First-principles data

Crystal  System  Theory  Remark  EIS − [E(neutral passivated site) + E(NH3, gas)] [eV]  Transition-state energy relative to the isolated neutral passivated site and gas-phase NH3 [eV]  Energy of the final configuration relative to an isolated uncharged passivated centre and one NH3 molecule in vacuum [eV]
three-coordinated Si defect (2 × Si, 1 × O neighbors) near the interface of Si(001) with a SiO2/HfO2 stack, SiO2 next to the Si  0.6 Å into the Si from interface 1, the upper (001) face of Si against SiO2, total charge 0, reaction: Si-H + NH3 → Si-NH2 + H2  r²SCAN  one path at one site in one model; an end point may not be fully relaxed; not checked against measurements  0.40  1.80  0.34